Calculated properties

[HSE06] HfNb3Mo2N6 (P3m1): density of states N(E) averaged over approximately E_F ± 0.4 eV = 0.314 states/eV per atom
[PBEsol] Mo2VZr3Ge4 (Amm2, #38): theoretical VBM–CBM gap = 0.0 eV